First-principles data

| crystal | symmetry | case | method | calculated band gap [eV] |
|---|---|---|---|---|
| TiNb4Ge3(101) | I4/mcm | 11.2 Å film | HSE12s | 0.00 |
| Co4Pt3(001) | I4/mmm | 12.5 Å film | PBEsol | 0.00 |